Crystal & Symmetry & Method & Minimum Se–neighbor distance d$_{min}$ [angstrom] \\
\hline
Se & C2/c & rev-vdW-DF2 & 2.291 \\